Computed values

| compound | symmetry | case | method | remark | result | experimental value |
|---|---|---|---|---|---|---|
| NaY₂FeO₆ | R3̄ | - | r²SCAN | - | atomic volume 12 Å³/atom | - |
| cubic double perovskite Sr₂AlSbO₆ | - | - | GGA-PBE | - | unit-cell edge length a 7.859 Å; mass per unit volume 5.746 g/cm^3; average nearest-neighbour interatomic distance 2.109 Å; shortest O–X distance (X in the first shell) 1.933 Å; maximum distance from O to its first-shell neighbors 1.996 Å | - |
| Ti₂Ta₂NbIr₅ | P4/mmm | - | SevenNet-0 (machine-learned potential) | without LO-TO splitting | maximum zone-center phonon frequency (no LO-TO splitting) 170 1/cm | - |
| Sc₂O₂Se | I4/mmm | - | GGA-PBE | - | harmonic mean of the directional hole effective masses 0.495 m_0 | - |
| InGaS2 | P-6m2 | - | PBE+D3(BJ) | - | mass per unit volume 4.333 g/cm^3; average nearest-neighbour interatomic distance 2.441 Å; unit-cell edge length a 3.727 Å; unit cell dimension c 15.84 Å; S-site bond length averaged over the 3 nearest neighbours 2.441 Å | - |
| rock-salt TiN | - | - | r²SCAN | - | density of electronic states g(E) within roughly 0.2 eV on either side of the Fermi level 0.387 states/eV per atom; mean carrier speed at the Fermi energy 7.683 10⁵ m/s | - |
| Pb₂ZrTiO₆ | Pmm2 | - | LAK | doubtful | harmonic mean of the directional hole effective masses 0.609 m_0 | - |
| bismite (Bi₂O₃) | - | +1.5% biaxial strain parallel to (010) | r²SCAN | - | harmonic mean of the directional hole effective masses 1.193 m_0; strain energy per atom 2.754 meV/atom; half-trace of the in-plane stress tensor (compression negative) 1.927 GPa | - |
| In₃GaN₄ | Pm | keeping the In₃AlN₄ lattice | GGA-PBE | - | calculated band gap 0.0 eV | - |
| Yb2SO | P4/mmm | - | GGA-PBEsol | - | atomic volume 18 Å³/atom | - |
| BIBO (BiB₃O₆) | - | - | GGA-PBE | doubtful: it relaxed to a cell whose proportions differ from the given one's by over 8% | static k value 8 | static permittivity 13.8 (α, single crystal, 298 K, eps33 component, constant stress, impedance method) |
| Ga4TeSe2S | P3m1 | -3.6% biaxial strain in the (0001) plane | r2SCAN+D4 | without LO-TO splitting | maximum zone-center phonon frequency (no LO-TO splitting) 342 1/cm | - |
| CoSi₂ | I4/mmm | - | GGA-PBEsol | - | mass per unit volume 5.411 g/cm^3; average nearest-neighbour interatomic distance 2.325 Å; unit-cell edge length a 3.175 Å; unit cell dimension c 7.010 Å; shortest interatomic distance involving Co 2.348 Å | CoSi2 (CaF2 type, Fm-3m): density 4.92 g/cm³ |
| NbW₂PdSi₅ | Cm | - | PET-OMat-S (machine-learned potential) | - | atomic volume 14 Å³/atom | - |
| SnGe₁₃ | Cm | - | GGA-PBE | - | atomic volume 25 Å³/atom | - |
| GeSi₃ | P3m1 | - | GGA-PBE | - | frequency of the lowest Γ-point optical mode (negative values denote imaginary frequencies) 88.63 1/cm | - |